* α-cristobalite SiO2(101) with 4.9 single silanols per nm², reaction O-AlMe(OiPr)* + H2 → O-AlH(OiPr)* + CH4 (co-reactant's ligand exchange; following O-H* + AlMe2(OiPr) → O-AlMe(OiPr)* + CH4; the grafted Al is bonded to one O and one OH of the surface), 1.63 nm² cell: r²SCAN+rVV10 saddle-point distance R(H···C) of the bond formed in the reaction 1.38 Å, saddle-point distance R(Al···H) of the bond formed in the reaction 1.74 Å, H-H distance at the transition state (a bond that the reaction breaks) 1.14 Å, TS bond length of the scissile Al-C bond 2.20 Å, lower bound on the imaginary frequency of the transition state 1242 cm-1